gas-phase reaction BiH2(NHtBu) → BiH + tBuNH2
functional: transition-state theory on CCSD(T)//PBE0-D3(BJ)
remark: not checked against measurements; the products need a change of spin
log10 k∞ (s⁻¹) at 200 °C: -2.2
log10 k∞ (s⁻¹) at 300 °C: 0.5
log10 k∞ (s⁻¹) at 400 °C: 2.4

the gas-phase reaction InH2(NHMe) → InH3 + HN=CH2
functional: transition-state theory on PBE0-D3(BJ)
remark: not checked against measurements
log10 k∞ (s⁻¹) at 200 °C: -2.9
log10 k∞ (s⁻¹) at 300 °C: -0.1
log10 k∞ (s⁻¹) at 400 °C: 1.8

the gas-phase reaction GeCl3(StBu) → GeCl3(SH) + Me2C=CH2
functional: transition-state theory on r²SCAN-D4//PBE0-D3(BJ)
remark: not checked against measurements
log10 k∞ (s⁻¹) at 200 °C: -3.0
log10 k∞ (s⁻¹) at 300 °C: 0.0
log10 k∞ (s⁻¹) at 400 °C: 2.1

gas-phase reaction InH2Et → InH3 + C2H4
functional: transition-state theory on ωB97M(2)//PBE0-D3(BJ)
remark: not checked against measurements
log10 k∞ (s⁻¹) at 200 °C: -4.1
log10 k∞ (s⁻¹) at 300 °C: -1.2
log10 k∞ (s⁻¹) at 400 °C: 0.9